Computed values

[r2SCAN] Y₂Ti₂O₇ [No. 12]: calculated band gap = 4.39 eV